DFT results

[DD-RSH-CAM] ZrO2 (space group Pca21), interstitial Au: d_NN(Au–O) at q = +4 = 1.94 Å, d_NN(Au–O) at q = +3 = 1.94 Å, d_NN(Au–O) at q = +2 = 2.02 Å, d_NN(Au–O) at q = +1 = 2.08 Å
[r2SCAN+rVV10] wurtzite AlN with Sc on 29.2% of the cation sites, stress-free, one quasi-random Al34Sc14N48 cell, uniform polarization reversal through the layered hexagonal structure (remark: not checked against measurements): ferroelectric switching barrier = 102.2 meV per formula unit, energy difference between the reversed and initial states at fixed dopant positions = 2.4 meV per formula unit
[HSE06] zincite (zinc(II) oxide), nitrogen-vacancy pair (NO–VZn), charge -2, spin 1/2, about Cs symmetry, nucleus: O with 3 Zn at 1.88 Å, 3.64 Å from the atom with the most spin: ¹⁷O A-tensor eigenvalue of smallest magnitude = -0.41 MHz, ¹⁷O A-tensor eigenvalue of intermediate magnitude = -0.41 MHz, ¹⁷O A-tensor eigenvalue of largest magnitude = -2.89 MHz, core correction A_1c to the ¹⁷O Fermi-contact hyperfine coupling = 0.53 MHz
[RPBE//r2SCAN+rVV10] bare (100) face of TiN, reaction butanal → C4H8O* (in which its C bonds to the surface's N), 1.16 nm² cell (remark: r2SCAN+rVV10 missed its lab check on barriers; the path was followed in a higher electronic state): barrier height measured from the adsorbed state = 0.76 eV, ΔE‡ relative to the separated reactants = 0.61 eV